| Formula | Space group | Case | Functional | Remark | Theoretical E<sub>gap</sub> [eV] |
|---|---|---|---|---|---|
| InGaNSb (100) surface | Pmn2<sub>1</sub>, no. 31 | 7.6 Å slab | DFT (r2SCAN) | - | 1.1 |
| Be2SnSiAs4 | I-4 | - | PBEsol0 | - | 1.9 |
| Hf<sub>2</sub>Pd<sub>3</sub>In (10-10) surface | P-3m1, no. 164 | 12.0 Å slab | BEEF-vdW | - | 0.0 |
| RbGeF<sub>2</sub>Cl (010) surface | P2<sub>1</sub>/m, no. 11 | 9.0 Å slab | optB88-vdW | - | 3.7 |
| Cu<sub>4</sub>Hg<sub>2</sub>Si<sub>2</sub>Te<sub>7</sub>S | P1, no. 1 | - | DFT (PBEsol) | doubtful: the gap is so narrow that the bands may be crossed or inverted | 0.0 |
| NaNiO2 | Pmmn | (010) surface, 9.0 Å film | DFT (PBEsol) | doubtful: the gap is so narrow that the bands may be crossed or inverted | 0.1 |
| Mn<sub>2</sub>IrSi (110) surface | F-43m, no. 216 | 4.1 Å slab | DFT (r2SCAN) | - | 0.0 |
| SrHOBr (11-20) surface | P6<sub>3</sub>mc, no. 186 | 10.4 Å slab | HISS | - | 6.0 |
| La<sub>3</sub>In<sub>2</sub> | Immm, no. 71 | - | SCAN+rVV10 | - | 0.0 |
| ordered AgTe<sub>0.5</sub>S<sub>0.5</sub> (100) surface | Cmc2<sub>1</sub>, no. 36 | 6.7 Å slab | hybrid DFT (HSE06) | - | 1.3 |
| 1T-Ta2CS2 | P-3m1 | - | HSE12 | - | 0.0 |
| TaWAu | P4/nmm | (100) surface, 4.9 Å film | hybrid DFT (HSE06) | - | 0.0 |